{"formula": "In2ScAlN4", "sg": "#65", "xc": "PBEsol", "V/N [Å3/atom]": 11.2}
{"formula": "AgTi3", "sg": "#223", "xc": "PBEsol", "formation energy per atom [eV atom⁻¹]": -0.04}
{"formula": "Zn2PdNiAs2", "sg": "#115", "xc": "PET-OMat-S (machine-learned potential)", "formation energy per atom [eV atom⁻¹]": -0.26}
{"formula": "AlY2C", "sg": "#166", "xc": "PET-OMat-S (machine-learned potential)", "V/N [Å3/atom]": 21.9}